A Ga atom (neighbours O at 1.80, 1.86 and 1.88 Å; H at 1.64 Å; nearest metal Zn at 2.98 Å; 1.64 Å from the defect) at an O vacancy holding two H (charge 0; as two H on metals; the missing O was bonded to 2 Ga and 1 Zn; nearest metals Ga at 1.7 Å, Ga at 1.9 Å, Zn at 3.4 Å, In at 3.9 Å and Ga at 4.1 Å) in low-density amorphous structure of InGaZnO4 at 5.24 grams per cubic centimetre was studied in r2SCAN meta-GGA (remark: not checked against measurements; a learned potential made the glass; with the core hole its sign may differ), where its initial-state Ga 1s core-level binding energy shift relative to the Ga average in the defect-free film equals 0.36 eV and its initial-state Ga 1s core-level shift (CLS) from the same atom's binding energy in the pristine structure equals 0.75 eV.

Within LAK ΔSCF on r²SCAN geometries, amorphous In-Ga-Zn-O (In:Ga:Zn = 1:3:2) (pristine, quenched model 2) (remark: such values missed their lab check; a learned potential made the glass) is found to have a Δ[EB(O 1s) − EB(In 3d)] (mean binding energies, relative to crystalline In2O3) of 0.27 eV, a shift of the average ΔBE (O 1s − Ga 2p) from its value in crystalline β-Ga2O3 of -0.17 eV and a Δ[EB(O 1s) − EB(Zn 2p)] (mean binding energies, relative to crystalline ZnO) of -0.32 eV.

Within PBEsol ΔSCF on r²SCAN+rVV10 geometries, a Ru atom (bonded to 10 C) of gaseous (2,4-dimethylpentadienyl)(ethylcyclopentadienyl)ruthenium (Ru(EtCp)(dmpd)) (isolated-molecule calculation) (remark: its lab check passed, but lacked some of these elements; less sure for a transition metal in a compound) is found to have a core-level Ru 3d5/2 binding-energy shift (relative to Ru bonded to 10 C in gaseous RuCp2) of -0.18 eV.

hydrogen interstitial in the subsurface region of Rh(111) (1.8 H nm⁻², minimum-energy subsurface site no deeper than 2.15 Å) was studied in rev-vdW-DF2, where its lowest of the three vibrational frequencies of H (host atoms fixed) equals 614 cm⁻¹, its ν_mid(H) (middle of 3 modes, fixed host) equals 948 cm⁻¹ and its highest of the three vibrational frequencies of H (host atoms fixed) equals 951 cm⁻¹.

Within r2SCAN meta-GGA, a zinc dopant on an aluminum site (Zn_Al) in α-alumina is found to have a closest zinc–oxygen distance, charge state 0 of 1.91 angstrom and an off-center distance of the Zn dopant, charge state 0 of 0.04 angstrom.

The band of the Si-H stretch of SiH3 bonded to C (mixed with the Si-H stretch of SiH bonded to three C; the lower in wavenumber of 2 such; 2 modes per cell) at the reacting site after the step SiH4(g) → SiH3* + H* (at two bonded surface atoms (bare Si and bare C)) on otherwise H-covered 4H-SiC(11-20) (1.1 nm² cell) was studied in DFT (PBEsol) (remark: not checked against measurements; the product may have lower forms), where its IR band intensity per simulation cell (electric field along the surface normal) equals 57 km/mol.

A gallium vacancy neighboring an oxygen dopant on an arsenic site (V_Ga–O_As) in zinc-blende gallium arsenide (F-43m) (charge -1, spin 1/2, about Cs symmetry, nucleus: As with 3 Ga at 2.43 to 2.47 Å, with the most spin, mean of 2 alike) was studied in PBEsol on HSE06 geometries, where its ⁷⁵As NQCC equals 34.4 MHz and its integrated spin magnetization in the atom's Voronoi volume equals 0.189 electrons.

InPt2Sr2 (C2/c) (crystal structure from r²SCAN, cell edges b, c, a in order of increasing length) was studied in LAK, where its ρ0λ from the directionally averaged conductivity in the constant-mean-free-path approximation equals 41.9 ×10⁻¹⁶ Ω m².

An ordered monolayer of the thiol C12H23F3S (R-SH → RS* + H*, R = 12,12,12-trifluorododecyl, H* on a surface anion) on bare Cu2O(111) (3.23 molecules per nm², 1 per cell) was studied in rev-vdW-DF2 (remark: this kind of calculation missed its lab check; a non-stoichiometric surface may be more stable; includes a rearrangement of the surface), where its monolayer thickness d between the uppermost atoms of the uncoated substrate and of the molecules, neglecting H equals 12.2 angstrom.

Within DD-r²SCAN, a strontium dopant on a hafnium site (Sr_Hf) in monoclinic hafnium oxide (N↑ − N↓ equivalent to 2 μB at q = +2 and 1 μB at q = +1, higher-lying local minimum at q = +1) (remark: from an extrapolated curve; such values missed their lab check) is found to have an energy released on relaxing charge state +2 from the equilibrium geometry of charge state +1 to its own of 1.26 eV and an electron–phonon coupling strength (Huang–Rhys factor) in charge state +2, from the geometry of charge state +1 of 35.

NH3* + F* → NH2* + HF* over Mo(110) at an F precoverage of 10.7 per nm² (1.12 nm² of surface per periodic cell) was studied in r²SCAN+rVV10//rev-vdW-DF2 (remark: the same calculation in rev-vdW-DF2 missed its lab check on clean surfaces' barriers; an adsorbed state may be short-lived; the layer has a lower arrangement that the search missed; the layer rearranges into a higher form than its reference, and a lower one may exist), where its Ea of the reverse step, with the products adsorbed apart as the reference equals 0.43 eV.

Zr on Ga's site in β-Ga2O3 (C2/m) (octahedral Ga site, charge +1) was studied in HSE06 hybrid DFT, where its 5th to 6th shortest Zr–O interatomic distance equals 2.17 angstrom and its k_stretch(Zr–O) for the 5th–6th nearest O equals 3.6 eV/Å².

Within r²SCAN+rVV10, polar Pca2₁ Hf0.5Zr0.5O2 containing Zn on 9.38% of cation sites together with compensating O-site vacancies on 4.69% of O sites (stress-free, Zr15Hf14Zn3O61 SQS supercell, one configuration) is found to have a mean Bader charge on Zn atoms of 1.37 e, a mean Bader charge on Hf atoms of 2.71 e, a mean Bader charge on Zr atoms of 2.69 e and a mean Bader charge on O atoms of -1.35 e.

Within PBEsol ΔSCF on r²SCAN+rVV10 geometries, a C atom (in C2H6N; bonded to 3 H and N; C-N 1.47 Å; one of 2 alike) of reacted Sn(NMe2)4 (split into C4H12N2Sn (with no bond to the surface), C2H6N (on Si) and C3H9N (with CH3 from the slab, with no bond to the surface)) on (101) surface of α-cristobalite SiO2 bearing 2.4 trimethylsiloxy and 2.4 OH groups per square nanometer (coverage = 0.61/nm2) (remark: not checked against measurements; one of several forms of this termination; other products may be lower) is found to have a ΔBE(C 1s) relative to C bound to 3 H and N in TDMASn vapor of -1.38 eV.

a regular O atom near the interface of amorphous HfO2 on amorphous In2O3 (1.6 Å into the amorphous In2O3 from interface 2, total charge +1, reaction: O-H → H on another O, sought towards the channel's middle) was studied in HSE06 + transition-state theory with a kT/h prefactor (remark: one path at one site in one model; the reactants have a lower arrangement; not checked against measurements), where its log10 of the ZPE-corrected forward rate constant in s⁻¹ at 125 °C equals 9.5 and its log10 of the ZPE-corrected forward rate constant in s⁻¹ at 400 °C equals 11.1.

Zr2SbP (P63/mmc) (r2SCAN-relaxed structure) was studied in LAK, where its resistivity–mean free path product for transport along a, constant-λ approximation equals 35.2 ×10⁻¹⁶ Ω m², its resistivity–mean free path product for transport along c, constant-λ approximation equals 46.8 ×10⁻¹⁶ Ω m² and its ρ0λ from the directionally averaged conductivity in the constant-mean-free-path approximation equals 38.4 ×10⁻¹⁶ Ω m².